transition-state theory on rev-vdW-DF2//r2SCAN+rVV10 (no better than guessing on published processes) predicts that the initial uptake of bis(cyclopentadienyl)dimethylhafnium with no inhibitor on bare Cu(111) versus methylated amorphous SiO2 (a model of SiOCH), with 2.8 Si-CH3 and 1.4 OH per nm² (precursor at 10 Pa) (remark: this method missed its lab check on sticking probabilities; first steps on ideal surfaces, not a film's selectivity; one patch of a glass that a learned potential made; the limits are for a further step that takes 1 s or no time; the slab may have a lower form; this approach missed its lab check on selectivity; uptake on Cu(111) may be too high) has a lower limit of log10 of the uptake rate on Cu(111) over that on SiOCH (150 °C) of -6.0, a lower limit of log10 of the uptake rate on Cu(111) over that on SiOCH (250 °C) of -4.4, a lower limit of log10 of the uptake rate on Cu(111) over that on SiOCH (350 °C) of -3.3, a upper limit of log10 of the uptake rate on Cu(111) over that on SiOCH (150 °C) of -2.3, a upper limit of log10 of the uptake rate on Cu(111) over that on SiOCH (250 °C) of -1.6 and a upper limit of log10 of the uptake rate on Cu(111) over that on SiOCH (350 °C) of -1.2.